Compound & Space group & System & Functional & Computed VBM–CBM gap [eV] & observed \\
\hline
Au$_{5}$Cr & Pmmm, #47 & - & PBEsol+SOC & 0.00 & - \\
Ba4AsBr2Cl3 & Imm2, orthorhombic & - & HSE06 hybrid DFT & 2.33 & - \\
SnBaS$_{2}$ & Pm, #6 & - & HSE06 hybrid DFT & 1.29 & SnBaS2 (monoclinic, P21/c): band gap = 2.4 eV \\
VZrTa$_{10}$ & C2/m, #12 & - & HSE06 hybrid DFT & 0.00 & - \\
V$_{2}$CaO$_{5}$ & Pmmn, #59 & - & DFT (PBEsol) & 0.42 & - \\
Be$_{2}$BaPAs & I4mm, #107 & - & rSCAN & 0.28 & - \\
MoAs2 & C2/m & +2.25% shear strain between [001] and [010] & DFT (PBEsol) & 0.00 & unstrained MoAs2 (C2/m): band gap = 0 eV (a metal, no gap) \\
Zn$_{3}$Hg$_{3}$Se$_{4}$Te$_{2}$ & Cm, #8 & under 2 GPa pressure & B1WC & 0.77 & - \\
GaAgAu$_{2}$ & R$\bar{3}$m, #166 & - & HSE06 hybrid DFT & 0.00 & - \\
ordered SnS$_{0.125}$Se$_{0.375}$Te$_{0.5}$ & R$\bar{3}$m, #166 & - & rev-vdW-DF2 & 0.00 & - \\
ordered W$_{0.5}$Mo$_{0.5}$Ge$_{0.25}$Si$_{1.75}$ & P4mm, #99 & - & HSE12 & 0.00 & - \\
InAlCdGeSbAs$_{3}$ & P1, #1 & - & GW (G0W0@HSE06) & 1.01 & - \\